Simulation summary

r²SCAN gives YCoC2 in Amm2 a real part ε$_1$ of the complex permittivity for 633 nm light of 5.1 and an optical dielectric constant (imaginary part, 633 nm) of 12.
r²SCAN predicts that Ga$_2$MgSc in P4/mmm has a real part ε$_1$ of the complex permittivity for 633 nm light of 1.1 and an optical dielectric constant (imaginary part, 633 nm) of 35.
r²SCAN gives Y2TiInN in P4/mmm a real part ε$_1$ of the complex permittivity for 633 nm light of 3.6 and an optical dielectric constant (imaginary part, 633 nm) of 19.
r²SCAN predicts that Ag$_4$Ba$_3$Ge$_4$ in Immm has a real part ε$_1$ of the complex permittivity for 633 nm light of 0.56 and an optical dielectric constant (imaginary part, 633 nm) of 11.
r²SCAN gives CuNi$_2$FeN in P4/mmm a real part ε$_1$ of the complex permittivity for 633 nm light of -1.5 and an optical dielectric constant (imaginary part, 633 nm) of 14.
r²SCAN predicts that Ta2C in Pbcn has a real part ε$_1$ of the complex permittivity for 633 nm light of 4.3 and an optical dielectric constant (imaginary part, 633 nm) of 20.
r²SCAN gives In$_4$IrNiSc$_2$ in Amm2 a real part ε$_1$ of the complex permittivity for 633 nm light of 0.06 and an optical dielectric constant (imaginary part, 633 nm) of 19.
r²SCAN gives PtIn3 in Pnma a real part ε$_1$ of the complex permittivity for 633 nm light of -14 and an optical dielectric constant (imaginary part, 633 nm) of 29.
r2SCAN+rVV10 gives NiSr$_2$Ba in Cmcm a real part ε$_1$ of the complex permittivity for 633 nm light of -5.7 and an optical dielectric constant (imaginary part, 633 nm) of 12.
r2SCAN+U gives PuBaO$_2$ in R$\bar{3}$m a real part ε$_1$ of the complex permittivity for 633 nm light of -1.5 and an optical dielectric constant (imaginary part, 633 nm) of 4.4.
r²SCAN gives Mo$_5$V$_6$Nb in Cmmm a real part ε$_1$ of the complex permittivity for 633 nm light of -0.53 and an optical dielectric constant (imaginary part, 633 nm) of 29.
r²SCAN predicts that Ga$_2$Pt$_3$Mg in P6/mmm has a real part ε$_1$ of the complex permittivity for 633 nm light of -4.2 and an optical dielectric constant (imaginary part, 633 nm) of 11.
r²SCAN gives CuNb in Cmcm a real part ε$_1$ of the complex permittivity for 633 nm light of -9.4 and an optical dielectric constant (imaginary part, 633 nm) of 24.
r²SCAN gives Sn$_6$PdSr$_2$ in Amm2 a real part ε$_1$ of the complex permittivity for 633 nm light of -2.3 and an optical dielectric constant (imaginary part, 633 nm) of 16.
r²SCAN gives Sc$_4$PSe$_3$ in Cmmm a real part ε$_1$ of the complex permittivity for 633 nm light of -0.16 and an optical dielectric constant (imaginary part, 633 nm) of 3.9.
r²SCAN gives ZnIr$_3$Cr$_2$ in P4/mmm a real part ε$_1$ of the complex permittivity for 633 nm light of -7.3 and an optical dielectric constant (imaginary part, 633 nm) of 33.